P42/nmc tetragonal ZrO₂, Eu on 6.25% of cation sites, compensating O vacancies on 1.56% of O sites, stress-free, one quasi-random Zr30Eu2O63 cell; LDA (remark: not checked against measurements); shortest edge of the pseudocubic cell: 5.051 Å; middle edge of the pseudocubic cell: 5.064 Å; longest edge of the pseudocubic cell: 5.100 Å
amorphous oxide with a metal composition of In:Ga:Zn = 1:3:6, O atom (bonded to 2 Ga and 1 Zn; 2.06 Å from the defect) at an O vacancy (charge +2; the missing O was bonded to 1 In, 1 Ga and 2 Zn; nearest metals Ga at 2.2 Å, Zn at 2.2 Å, Zn at 2.3 Å, In at 2.5 Å and Zn at 2.9 Å); LAK on r²SCAN geometries (remark: such values missed their lab check; a learned potential made the glass); quadrupole coupling C_Q of ¹⁷O: 4.55 MHz
bare Co(0001), reacted SOCl2 (split into S (on Co), O (on Co) and 2 × Cl (on Co)), coverage 1.19 per nm²; r²SCAN on r²SCAN+rVV10 geometries (remark: other products may be lower); work function with the adsorbate: 5.32 eV
dissociation of Al(CH₃CH(CH₂)CH₃)2* into Al(CH₃CH(CH₂)CH₃)* and CH₃CH(CH₂)CH₃* on Al-terminated Ni₂Al₃(10-11); r²SCAN+rVV10//rev-vdW-DF2 (remark: the same calculation in rev-vdW-DF2 missed its lab check; the saddle has no imaginary mode on a rigid slab); activation barrier from the adsorbed reactant: 0.15 eV
C-substituted AlP (F-43m, 3.12% C occupancy on the Al site, 7.6×10²⁰ cm⁻³), periodic array of neutral dopants, at the undoped r2SCAN lattice, no spin-orbit coupling; HSE06 on r²SCAN geometries (remark: not checked against measurements); magnetic moment per dopant: 1 μB; magnetic moment on C: 0.12 μB; magnetic moment on C's neighbors: 0.17 μB
bare m-ZrO₂(-111) surface, F atom (bonded to C; one of 3 alike) of intact adsorbed CF4, coverage 0.75 per nm²; HSE06 ΔSCF on r²SCAN+rVV10 geometries (remark: its lab check passed, but had no case like this); core-level F 1s binding energy (from the vacuum level of the adsorbate-free surface, calibrated to one measured line): 695.17 eV
orthorhombic (Pca2_1) HfO₂(001) ferroelectric capacitor with W(110) electrodes at zero bias, 8 cation planes thick, bcc W strained to fit the film, abrupt single-domain model, polarization counted from cubic fluorite, with 1/2 O removed and 1/2 N added for each outermost cation at its top interface, polarized away from the top interface; r²SCAN+rVV10 (remark: not checked against measurements); out-of-plane polarization in the film's middle as a share of the bulk's: 108 %
H_i near the a-HfO₂/a-SiO₂ interface, 4.0 Å into the amorphous HfO2 from interface 1, bonded to 1 O at charge +2, bonded to 3 Hf at charge -1; HSE06 (remark: one site in one model); net spin moment (charge state +1): 0.00 μB; length of the H atom's shortest bond, to O (charge state +1): 0.967 Å; intrinsic atomic orbital (IAO) charge of the H atom (charge state +1): 0.38 e
pristine NiAl(110), ordered monolayer of the phosphonic acid C12H27O3P (R-PO(OH)2 → RPO3* + H2, R = dodecyl); r²SCAN+rVV10 on rev-vdW-DF2 geometries (remark: not checked against measurements; a small difference, which magnifies errors; at one density or more, the molecules pull a cation off the surface, and may etch it); reaction energy per added molecule (on going from 3.46 to 4.33 per nm², negative if favourable): 0.0 eV
AlRu (Pm-3m), vacancy-mediated migration of In, on Al's site, paired with a vacancy of Al; r2SCAN (remark: a structure wasn't relaxed in its final electronic state); Bader charge of In (at the transition state): 0.51 e; magnetic moment of In (at the transition state): 0 μB; relaxation volume (at the transition state): 8.4 Å³; shortest In-Ru distance (at the transition state): 2.64 Å; shortest In-Al distance (at the transition state): 2.97 Å
AlN (P6₃mc), ordered alloy with tin at a site fraction x = 1/8 on the aluminum sublattice, wurtzite structure, neutral Al7SnN8 cell of symmetry Cm, in tension along [0001], other stresses relaxed; r2SCAN (remark: the cell distorts with no load, and only one orientation of that was followed); magnetic moment (per 16-atom cell, at 0% tensile strain): 0.74 μB; magnetic moment (per 16-atom cell, at 1% tensile strain): 0.77 μB; magnetic moment (per 16-atom cell, at 2.5% tensile strain): 0.80 μB; magnetic moment (per 16-atom cell, at 5% tensile strain): 0.84 μB; magnetic moment (per 16-atom cell, at 7.5% tensile strain): 0.88 μB; magnetic moment (per 16-atom cell, at 10% tensile strain): 0.90 μB
the reaction Ru(acac)2(CO)2* → Ru(acac)2(CO)* + CO* on Ru(10-15) precovered with 10.6 B per nm², 1.69 nm² cell, acac: acetylacetonate; RPBE//rev-vdW-DF2 (remark: the surface itself rearranges; the search may have missed a lower arrangement of the layer; DFT didn't follow the whole path); activation barrier from the adsorbed reactant: 0.74 eV; energy of the transition state relative to the gas-phase reactant: 0.69 eV
reaction Ti(CH3)2Cp2* → Ti(CH3)2(Cp)* + (Cp)* on Si-terminated C49-TiSi2(021) (axes a < c < b); rev-vdW-DF2 (remark: this method puts whole depositions too far uphill); reaction energy (each species adsorbed separately): -0.01 eV
dissociation of SiCl₄* into SiCl₃* and Cl* on the Si-terminated NbSi₂(10-12) surface precovered with 13.7 Si atoms/nm², 1.53 nm² cell; rev-vdW-DF2 (remark: this method missed its lab check on clean surfaces' barriers; the layer has a lower arrangement that the search missed; it binds differently on the clean surface); energy of the transition state less that on the clean surface, both relative to the gas: -0.14 eV
fcc Cu Σ27 (115)[1-10] STGB with N, interstitial, 1.0 solute atoms per nm²; r²SCAN + Landauer transport (remark: this method missed its lab check on pure metals' clean boundaries; may depend on the cell's size; may not be converged; the boundary changed form in its last relaxation); specific resistance added to the clean boundary's: 0.159 fΩ m²; specific resistance: 0.281 fΩ m²; mean electron reflection probability: 24.1 %; Landauer conductance per area: 0.8573 ×10¹⁵ S/m²
reaction W(CO)6(g) + 9/2 N2H4(g) → W(s) + 6 HCN(g) + 3/2 N2(g) + 6 H2O(g); ωB97M-V with measured sublimation enthalpies (remark: this method missed its lab check); reaction enthalpy at 298 K: -1.23 eV
alpha-quartz SiO₂, Liᵢ-Hf_Si associate, charge 0, spin 1/2, about C2 symmetry, nucleus: O with 2 Si at 1.60 to 1.62 Å, 4.03 Å from the atom with the most spin, mean of 2 alike; HSE06 (remark: this charge is never the stable one); principal ¹⁷O hyperfine value (smallest in size): -3.38 MHz; principal ¹⁷O hyperfine value (middle in size): -3.45 MHz; principal ¹⁷O hyperfine value (largest in size): -4.33 MHz; core-polarization part of the isotropic ¹⁷O hyperfine coupling: 0.06 MHz
hydroxylated (001) surface of monoclinic HfO₂ with 7.6 bridging OH groups per nm², band of the O-H stretch of OH bonded to three Hf (one mode per cell) at the reacting site before the step O-H* + O-HfCl3* → (O)2HfCl2* + HCl (earlier: HfCl4 binds at O-H and loses Cl as HCl; one surface proton had also moved), 1.1 nm² cell; PBEsol; mean length of the stretching bonds: 0.984 Å
clean Si₀.₅Ge₀.₅(100) with the p(2×2) buckled-dimer reconstruction, recoil ejection of Ge from the surface, kick along the outward normal to the Ge atom, which has 3 Ge-Si bonds to the surface and lies 0.05 Å below the highest atom, 1.22 nm² cell at 0 K; RPBE on r²SCAN geometries (remark: not checked against measurements); frozen-atom removal energy (to take neutral Ge far away with every atom frozen): 5.14 eV
hydrogenated a-Si containing 10 atomic percent hydrogen (represented by H₁₂Si₁₀₈), reaction Si-Si + CH3OH → Si-OCH3 + H-Si of one molecule with one Si-Si bond, at one 2.38 Å bond picked as typical, with the attacked Si bonded to 4 Si, and the leaving Si to 4 Si at angles of 96°, 110° and 131° to the bond; r²SCAN on r²SCAN+rVV10 geometries (remark: barely checked against measurements; a learned potential made the glass; other bonds change too; probably about 0.2 eV too low, to judge by coupled cluster on molecules; the highest of 2 saddles); activation barrier (from the molecule's lowest state beside the bond): 3.01 eV
HfF4(100), ligand transfer F* + BF2Cl → Cl* + BF3, which hands Cl to a top Hf atom (originally bonded to 6 F), 1.52 nm² cell; r²SCAN+rVV10 (remark: not checked against measurements); energy of the most strongly bound state found (relative to the separated reactants): -1.36 eV; reaction energy (from the most strongly bound state found to the separated products): 0.95 eV
amorphous Ga-Zn oxide (Ga:Zn = 2:1), Ga atom (with a share of the trapped electrons; neighbours O at 1.84, 1.85 and 1.95 Å; nearest metal Ga at 2.43 Å; 1.62 Å from the defect) at an O vacancy (charge 0; the missing O was bonded to 2 Ga and 2 Zn; nearest metals Ga at 1.6 Å, Ga at 1.8 Å, Zn at 2.5 Å, Zn at 2.6 Å and Zn at 2.8 Å); r²SCAN ΔSCF (remark: not checked against measurements; a learned potential made the glass); core-level Ga 2p binding-energy shift (relative to its element's mean in the defect-free film): -0.66 eV
a-InGaZnO₄ (cooling rate 270 K/ps), O atom (bonded to 2 In and 1 Ga; 3.46 Å from the defect) at an O vacancy with one H 3.5 Å away (charge -1; as H on metal; the missing O was bonded to 1 In and 3 Zn; the metals nearest to the vacant site are In at 1.6 Å, In at 1.8 Å, Zn at 2.0 Å, Zn at 3.6 Å and In at 3.9 Å); HSE06 on r²SCAN geometries (remark: such values missed their lab check; a learned potential made the glass; metals trap two of the electrons, and in HSE06 such forms are almost never as stable as charge +1; includes a lasting rearrangement of the glass); quadrupole coupling C_Q of ¹⁷O: 4.86 MHz
amorphous gallium-zinc oxide (5:1 Ga:Zn), O atom (neighbours Ga at 1.82 Å (which has 4 O), Ga at 1.84 Å (4 O), Zn at 2.00 Å (4 O)), defect-free, quenched sample 7, 1 eV broadening, energy scale calibrated to ZnO's measured peak; r²SCAN with half a core hole (remark: not checked against measurements; a learned potential made the glass); peak cross-section of the O K-edge absorption (1st of 2 peaks): 1.30 Mb; peak cross-section of the O K-edge absorption (2nd of 2 peaks): 1.08 Mb
amorphous oxide with a metal composition of In:Ga:Zn = 3:2:1, Zn atom (bonded to 4 O at 1.94 to 2.12 Å), defect-free, quenched sample 3; LAK on r²SCAN geometries (remark: such values missed their lab check; a learned potential made the glass; the sign means little, as η is near 1); quadrupole coupling C_Q of ⁶⁷Zn: -24.5 MHz
an As vacancy near the interface of pseudomorphic In0.5Al0.5As on In0.5Ga0.5As(001), 3.7 Å into the In0.5Ga0.5As from interface 1, at a site bonded to 2 Ga + 2 In; TASK (remark: one site in one model; not converged with the cell's size; the same calculation in HSE06 missed its lab check); effective correlation energy U (charge 0): 0.02 eV; effective correlation energy U (charge -1): 0.43 eV
one adsorbed rhodium atom at a step with a triangular microfacet (B type) on the (111) surface of gold; transition-state theory on r²SCAN+rVV10 (remark: this method missed its lab check on barriers; the adatom is metastable, as it's lower once it enters or rearranges the surface; functionals disagree on its spin); rate per path of descending the step by a hop (25 °C): 1500 s⁻¹; rate per path of descending the step by a hop (100 °C): 110000 s⁻¹; rate per path of descending the step by a hop (250 °C): 1.4e+07 s⁻¹; rate per path of descending the step by a hop (400 °C): 2.1e+08 s⁻¹
Ge(111) capped by a monolayer of H, one on each topmost Ge, etch step (*Ge)3Ge(CH3) + HF(g) → (*Ge)2GeF(CH3) + *GeH (HF breaking the Ge-Ge back bond), 1.25 nm² cell; transition-state theory on RPBE//r²SCAN+rVV10 (remark: r2SCAN+rVV10 missed its lab check on barriers); log10 of the rate of crossing the barrier in s⁻¹ (from the gas at 1 Torr, per free site, 25 °C): -33.7; log10 of the rate of crossing the barrier in s⁻¹ (from the gas at 1 Torr, per free site, 250 °C): -18.1; log10 of the rate of crossing the barrier in s⁻¹ (from the gas at 1 Torr, per free site, 600 °C): -9.7
N on O's site near the interface of amorphous Al2O3 on amorphous InGaZnO4, 6.6 Å into the amorphous InGaZnO4 from interface 2; HSE06 (remark: one site in one model; a metastable level; the glass itself may hold the carrier; includes a wider rearrangement of the stack; an unsure charge correction; its depth differs with its charge; this method missed its lab check); transition level above valence band of amorphous InGaZnO4 (+3/+2): 2.27 eV; transition level above valence band of amorphous InGaZnO4 (+2/+1): 1.93 eV
COOH* on Rh(111) with C5H5 preadsorbed at 1.3 nm⁻², 1.57 nm² cell; RPBE//rev-vdW-DF2 (remark: the same calculation in rev-vdW-DF2 missed its lab check on clean surfaces; the clean surface's cell may differ in width); change in adsorption energy from the clean surface (positive if weaker): -0.01 eV
WN (Pm-3m), Hf in solid solution, rich limits set by the pure elements or spontaneous vacancies, ignoring other compounds; RPBE on r²SCAN geometries (remark: not checked against measurements; this route is in doubt); equilibrium activation energy of diffusion as an interstitial, from its most stable site (W-rich): 6.04 eV; equilibrium activation energy of diffusion as an interstitial, from its most stable site (N-rich): 6.44 eV
fourth transition state in the aqueous cleavage of the B-N bond of B(NH2)2-NHB(NH2)2 (a cluster model of boron nitride) by HF2⁻, 3 further explicit waters, etchant at 1 mol/L, associative path; at this point: B-N breaks; ωB97M-V/SMD//B3LYP-D4; B-N Wiberg bond order (bond to the leaving group): 0.22; intrinsic atomic orbital charge on the central B: 0.88 e; intrinsic atomic orbital charge on the leaving N: -0.80 e